compound  case  functional  remark  Si-29 contact hyperfine constant [MHz]  ²⁹Si dipolar hyperfine coupling T (A∥ = a_iso + 2T) [MHz]
zinc-blende SiC  O_{C}-V_{Si} complex, 3C polytype, charge +1, spin 3/2, about C3v symmetry, nucleus: Si with 4 C at 1.85 to 1.89 Å, 1.85 Å from the atom with the most spin, mean of 3 alike  r2SCAN on HSE06 geometries  a state with opposed spins is lower; not HSE06's ground state; the isotropic part lacks core polarization  11.2  0.11
Si-I  Cr_{Si} defect, charge -1, spin 3/2, about C3v symmetry, nucleus: Si with 3 Si at 2.32 Å and 1 Cr at 2.43 Å, 2.43 Å from the atom with the most spin  HSE06  the isotropic part lacks core polarization  34.9  0.18